First-principles data

r2SCAN+rVV10 gives tetragonal Na2LiRhSn4 (P4/mmm) a heat of formation of -0.33 eV per atom.